Calculated properties

YNbSn in P4/nmm, (100) slab, d_slab = 6.2 Å
functional: rev-vdW-DF2
remark: doubtful: it includes the strain energy of another functional's geometry
surface energy: 1.6 J/m2

β-SrCN2, (10-10) slab, d_slab = 6.8 Å
functional: PET-MAD-S 1.6 (machine-learned potential)
surface energy: 1.0 J/m2

Y3Rh in Pnma, (100) slab, d_slab = 7.1 Å
functional: DFT-PBEsol
surface energy: 1.3 J/m2

Hf2TaMoSi2 in Pmc21, (110) slab, d_slab = 9.7 Å
functional: DFT (r2SCAN)
surface energy: 3.0 J/m2

Zr2PdH2 in I4/mmm, (100) slab, d_slab = 4.7 Å
functional: hybrid DFT (HSE06)
remark: doubtful: it includes the strain energy of another functional's geometry
surface energy: 1.8 J/m2

LaPd4Sn2 in P42/mnm, (001) slab, d_slab = 10.6 Å
functional: hybrid DFT (HSE06)
remark: doubtful: it includes the strain energy of another functional's geometry
surface energy: 1.3 J/m2

Pb3SnS4 in C2/m, (010) slab, d_slab = 4.1 Å
functional: DFT-PBEsol
surface energy: 0.2 J/m2

TaCo6Si6 in P6/mmm, (10-11) surface, 7.3 Å film
functional: r²SCAN+rVV10
surface energy: 2.5 J/m2

NiAuIn2 in P-3m1, (10-10) slab, d_slab = 10.8 Å
functional: PET-OMat-S (machine-learned potential)
surface energy: 0.6 J/m2

Ni6SnTe2 in I4mm, (100) slab, d_slab = 3.7 Å
functional: optB88-vdW
remark: doubtful: it includes the strain energy of another functional's geometry
surface energy: 1.1 J/m2

MgNi2Al in Fm-3m, (110) slab, d_slab = 4.1 Å
functional: mBEEF
remark: doubtful: it includes the strain energy of another functional's geometry
surface energy: 1.4 J/m2

Ta4FeZn in P4/mcc, (101) surface, 3.9 Å film
functional: DFT (r2SCAN)
surface energy: 2.7 J/m2

Y3Rh2Sn in P4/mmm, (110) surface, 9.5 Å film
functional: HISS
remark: doubtful: it includes the strain energy of another functional's geometry
surface energy: 1.2 J/m2

Rb2KRhCl6 in P-3m1, (10-10) slab, d_slab = 12.1 Å
functional: DFT-PBEsol
surface energy: 0.1 J/m2

Ba2Au5Ga in I4mm, (100) slab, d_slab = 9.8 Å
functional: MACE-MPA-0 (machine-learned potential)
surface energy: 0.6 J/m2

ε-Fe3Ge, (10-10) slab, d_slab = 4.4 Å
functional: hybrid DFT (HSE06)
remark: doubtful: it includes the strain energy of another functional's geometry
surface energy: 1.3 J/m2

Zr3Se4 in C2/m, (110) slab, d_slab = 10.4 Å
functional: vdW-DF3-opt2
remark: doubtful: it includes the strain energy of another functional's geometry
surface energy: 1.0 J/m2

MgIrZn in I4mm, (110) slab, d_slab = 4.4 Å
functional: DFT (r2SCAN)
surface energy: 1.4 J/m2

D1a MoNi4, (101) slab, d_slab = 6.0 Å
functional: DFT (r2SCAN)
surface energy: 3.1 J/m2

MoRu7 in P-6m2, (11-20) slab, d_slab = 4.1 Å
functional: PET-MAD-S 1.6 (machine-learned potential)
surface energy: 3.2 J/m2

Zn2SeTe in I-42d, (110) surface, 14.5 Å film
functional: PET-OMat-S (machine-learned potential)
surface energy: 0.3 J/m2

Ba4GeBr4 in C2/m, (010) slab, d_slab = 9.5 Å
functional: PET-MAD-S 1.6 (machine-learned potential)
surface energy: 0.4 J/m2

Rh8Cu in I4/mmm, (110) slab, d_slab = 5.6 Å
functional: r²SCAN+SOC
remark: doubtful: it includes the strain energy of another functional's geometry
surface energy: 2.4 J/m2

Co5Se8 in F-43m, (001) slab, d_slab = 9.7 Å
functional: r²SCAN+rVV10
surface energy: 0.6 J/m2

KLiS in P4/nmm, (100) slab, d_slab = 8.5 Å
functional: r²SCAN+rVV10
remark: doubtful: it includes the strain energy of another functional's geometry
surface energy: 0.6 J/m2

Mo3Cr4 in I4/mmm, (110) surface, 4.2 Å film
functional: PET-OMat-S (machine-learned potential)
surface energy: 2.7 J/m2

ZrTi2VN4 in R-3m, (11-20) surface, 6.0 Å film
functional: HISS
remark: doubtful: it includes the strain energy of another functional's geometry
surface energy: 2.7 J/m2

Ba2As in I4/mmm, (100) slab, d_slab = 12.3 Å
functional: PET-OMAD-S (machine-learned potential)
surface energy: 0.3 J/m2

Fe3Ni4Ga in I4/mmm, (100) slab, d_slab = 7.1 Å
functional: SevenNet-l3i5 (machine-learned potential)
surface energy: 2.0 J/m2

Cd3Zn2S2Se3 in R3m, (11-20) surface, 4.1 Å film
functional: HSEsol
remark: doubtful: it includes the strain energy of another functional's geometry
surface energy: 0.3 J/m2

Cu2Al in Cmcm, (001) slab, d_slab = 6.4 Å
functional: DFT-PBEsol
surface energy: 1.4 J/m2

Ti4VIr3 in I4/mmm, (100) slab, d_slab = 6.5 Å
functional: DFT (r2SCAN)
surface energy: 2.2 J/m2